Simulation summary

Mg2PN3 (space group Cmc21) by RS-DDH -> calculated Eg^dir 6.492 eV